Computed values

Crystal  Space group  System  Method  Remark  Zero-phonon line energy E<sub>ZPL</sub> for capture of an electron by the defect with charge +1 [eV]  Relaxation energy E<sub>rel</sub> (electron capture, initial charge +1) [eV]  Luminescence band maximum for radiative capture of an electron by the defect with charge +1 [eV]  Emission FWHM at room temperature for electron capture in charge state +1 [eV]
2H-molybdenum disulfide  P6<sub>3</sub>/mmc  interstitial nickel atom  r2SCAN+rVV10 with HSE06 band edges  further charges may be stable  1.31  0.03  1.29  0.09